Simulation summary

Compound & System & Functional & Calculated E_g (direct) [eV] \\
\hline
CaCdCl4 & 2D sheet & HSE06@PBE & 5.436 \\